Simulation summary

We ran DFT (r2SCAN) on the (100) surface of Ba2Cu4Zn5 [C2/m] (15.3 Å film) and found that its surface energy γ is 1.00 J m-2.
When the trigonal KMnSbI6(11-20) surface [P312] (7.6 Å slab) is calculated with DFT (r2SCAN), the surface energy γ is 0.08 J m-2.
When the (11-20) surface of KMg2Cd2As3 [R-3m] (6.6 Å film) is calculated with PET-MAD-S 1.6 (machine-learned potential), the surface energy γ is 0.60 J m-2.
When the trigonal NiSiP2(11-20) surface [P3m1] (6.9 Å slab) is calculated with HSE03 (remark: doubtful: it includes the strain energy of another functional's geometry), the surface energy γ is 1.00 J m-2.
We ran optB86b-vdW on the cubic TiPdZnAl(110) surface [F-43m] (6.5 Å slab) (remark: doubtful: it includes the strain energy of another functional's geometry) and found that its surface energy γ is 1.61 J m-2.
When the Heusler ScPd2In(110) surface (4.6 Å slab) is calculated with WC (remark: doubtful: it includes the strain energy of another functional's geometry), the surface energy γ is 1.35 J m-2.
We ran DFT (PBEsol) on the tetragonal Ir4Co(110) surface [I4/m] (8.4 Å slab) and found that its surface energy γ is 3.53 J m-2.
We ran MACE-MPA-0 (machine-learned potential) on the (100) surface of GaO [Immm] (9.8 Å film) and found that its surface energy γ is 1.00 J m-2.
We ran hybrid DFT (HSE06) on the tetragonal SrIr2Si2(100) surface [I4/mmm] (4.1 Å slab) (remark: doubtful: it includes the strain energy of another functional's geometry) and found that its surface energy γ is 1.79 J m-2.
We ran DFT (PBEsol) on the (100) surface of TaRhCoZn [I-4m2] (8.0 Å film) and found that its surface energy γ is 2.63 J m-2.
We ran mBEEF on the tetragonal Mg2TiAu3(110) surface [P4/mmm] (8.9 Å slab) (remark: doubtful: it includes the strain energy of another functional's geometry) and found that its surface energy γ is 1.07 J m-2.
When the tetragonal Na5HCl4(100) surface [I4/mmm] (7.8 Å slab) is calculated with hybrid DFT (HSE06), the surface energy γ is 0.31 J m-2.
We ran DFT (PBEsol) on the (110) surface plane of orthorhombic lithium peroxide (LiO) [Pnma] (7.9 Å slab) and found that its surface energy γ is 0.86 J m-2.
We ran HISS on the monoclinic Sr5Si4(010) surface [C2/m] (9.6 Å slab) (remark: doubtful: it includes the strain energy of another functional's geometry) and found that its surface energy γ is 0.88 J m-2.
When the tetragonal BaCuSi(100) surface [P4/nmm] (4.2 Å slab) is calculated with DFT (r2SCAN), the surface energy γ is 0.76 J m-2.
When the (100) surface of AuCu2Zn [I-4m2] (3.8 Å film) is calculated with optB88-vdW (remark: doubtful: it includes the strain energy of another functional's geometry), the surface energy γ is 1.33 J m-2.
When the trigonal Rh2CoAl(11-20) surface [P3m1] (5.4 Å slab) is calculated with DFT (r2SCAN), the surface energy γ is 2.13 J m-2.
When the (100) surface of In2Al3N5 [C2] (10.9 Å film) is calculated with r2SCAN+D3(BJ), the surface energy γ is 3.08 J m-2.
When the (100) surface of MgTi2Ga2 [P4/mbm] (6.9 Å film) is calculated with r2SCAN-L (remark: doubtful: it includes the strain energy of another functional's geometry), the surface energy γ is 1.77 J m-2.
When the (100) surface plane of tetragonal magnesium acetylide (MgC2) [P42/mnm] (11.8 Å slab) is calculated with r2SCAN+rVV10, the surface energy γ is 1.30 J m-2.
When the tetragonal Cd3Zn2SeTe4(100) surface [I-4m2] (4.4 Å slab) is calculated with BEEF-vdW (remark: doubtful: it includes the strain energy of another functional's geometry), the surface energy γ is 0.21 J m-2.
We ran DFT (r2SCAN) on the orthorhombic ZrAsS(100) surface [Immm] (8.9 Å slab) and found that its surface energy γ is 1.22 J m-2.
When the cubic TiIrZn2(110) surface [F-43m] (12.9 Å slab) is calculated with PET-MAD-S 1.6 (machine-learned potential) (remark: doubtful: the cells may differ in a second way, such as a distortion that only some of them made, so their differences needn't come from the stated change), the surface energy γ is 1.67 J m-2.
When the tetragonal Sc2BiO(100) surface [P4/nmm] (10.5 Å slab) is calculated with HSEsol (remark: doubtful: it includes the strain energy of another functional's geometry), the surface energy γ is 1.06 J m-2.